1. ruthenium dioxide [P4_2/mnm]: LDA mean density of states in a window of roughly ±0.2 eV centred on E_F 0.579 states/eV per atom
2. LuNi2P2 [P-3m1]: WC mean density of states in a window of roughly ±0.2 eV centred on E_F 0.766 states/eV per atom
3. SrRuP [P4/nmm], -0.8% (001) biaxial strain: LDA+SOC mean density of states in a window of roughly ±0.2 eV centred on E_F 0.543 states/eV per atom
4. B4AlSb3As2 [Imm2]: r2SCAN+rVV10 mean density of states in a window of roughly ±0.2 eV centred on E_F 0.065 states/eV per atom
5. TaInS2 [P-6m2], [0001] axis strained uniaxially by -1.2%: HSEsol mean density of states in a window of roughly ±0.2 eV centred on E_F 0.268 states/eV per atom, mean Fermi speed 4.459 10⁵ m/s
6. Hf3MoRu2 [P4/mmm]: HSE12s (remark: doubtful) mean density of states in a window of roughly ±0.2 eV centred on E_F 0.572 states/eV per atom
7. Nb2IrCo3 [R-3m]: r2SCAN+rVV10 mean density of states in a window of roughly ±0.2 eV centred on E_F 1.455 states/eV per atom
8. NiCuTe [F-43m], at a pressure of 5 GPa: PBEsol mean density of states in a window of roughly ±0.2 eV centred on E_F 0.473 states/eV per atom, mean Fermi speed 6.476 10⁵ m/s
9. Mo2IrZn [P4/mmm]: PBEsol mean density of states in a window of roughly ±0.2 eV centred on E_F 0.860 states/eV per atom, mean Fermi speed 3.824 10⁵ m/s, arithmetic mean of the Voigt and Reuss shear moduli 67.35 GPa, VRH Young's modulus 185.9 GPa, C11 301.3 GPa, C12 260.7 GPa
10. Ta2MnVPt4 [Cmmm]: HISS mean density of states in a window of roughly ±0.2 eV centred on E_F 0.326 states/eV per atom, spin polarization around the Fermi energy -20.37 %, highest spin moment of any atom 4.190 Bohr magnetons
11. Pd4Ni [I4/mmm], [110] axis strained uniaxially by +1%: PBEsol mean density of states in a window of roughly ±0.2 eV centred on E_F 1.634 states/eV per atom, spin polarization around the Fermi energy -40.61 %, highest spin moment of any atom 0.918 Bohr magnetons, energy difference ΔE with respect to the unstrained lattice 0.595 meV atom⁻¹, σ (uniaxial, tension positive) 1.279 GPa
12. Nb5Mo [Cmmm]: OFR2 mean density of states in a window of roughly ±0.2 eV centred on E_F 1.256 states/eV per atom
13. ThSi2-type yttrium disilicide [I4_1/amd]: PBEsol+U mean density of states in a window of roughly ±0.2 eV centred on E_F 0.402 states/eV per atom
14. MgZnIn [P-62m]: r2SCAN-L mean density of states in a window of roughly ±0.2 eV centred on E_F 0.318 states/eV per atom
15. NbRh [P4/mmm]: r2SCAN mean density of states in a window of roughly ±0.2 eV centred on E_F 0.787 states/eV per atom, mean Fermi speed 6.301 10⁵ m/s
16. B2 rhodium aluminide, uniaxial ε_[110] = +2%, ε_⊥ = 0: LDA (VWN) mean density of states in a window of roughly ±0.2 eV centred on E_F 0.338 states/eV per atom, mean Fermi speed 4.973 10⁵ m/s
17. Zr3N2 [R-3m], at 4.5 GPa: r2SCAN+SOC (remark: doubtful: the average over energy may be far from the value at the Fermi level itself, and can even change the other way) mean density of states in a window of roughly ±0.2 eV centred on E_F 0.423 states/eV per atom
18. SnPb3C2Ge2 [Pmm2], +1.6% (001) biaxial strain: optB88-vdW mean density of states in a window of roughly ±0.2 eV centred on E_F 0.295 states/eV per atom
19. CoTe5 [P2/m]: PBEsol+SOC mean density of states in a window of roughly ±0.2 eV centred on E_F 0.594 states/eV per atom
20. L12 NbIr3: SCAN mean density of states in a window of roughly ±0.2 eV centred on E_F 0.283 states/eV per atom, mean Fermi speed 7.034 10⁵ m/s
21. GaAl3NAs3 [R3m]: HSE06 mean density of states in a window of roughly ±0.2 eV centred on E_F 0.034 states/eV per atom
22. PtCu [Pmma]: r2SCAN mean density of states in a window of roughly ±0.2 eV centred on E_F 0.790 states/eV per atom, mean Fermi speed 3.584 10⁵ m/s
23. TaZnAl2 [I-4m2], on the lattice of WZnAl2: PBEsol mean density of states in a window of roughly ±0.2 eV centred on E_F 0.347 states/eV per atom, mean Fermi speed 5.376 10⁵ m/s, Drude ħω_p (rms average over x, y and z) 4.449 eV, intraband plasma frequency ω_p (E ∥ ab) 4.428 eV, Drude plasma energy ħω_p along the c axis 4.492 eV, ⟨ρλ⟩ (orientational average) 14.69 10⁻¹⁶ Ω m²
24. ordered W0.2Mo0.8 [R-3m]: WC mean density of states in a window of roughly ±0.2 eV centred on E_F 0.575 states/eV per atom